1. substitutional Mo on Al sites at the (101)[010] symmetric tilt grain boundary of θ-phase CuAl2, substituting for Al 3.5 Å from the boundary plane, one solute atom per 0.92 nm²: r2SCAN (remark: not checked against measurements; a lower structure of the clean boundary exists) segregation energy from a substitutional site in bulk CuAl2 (negative if bound) 0.12 eV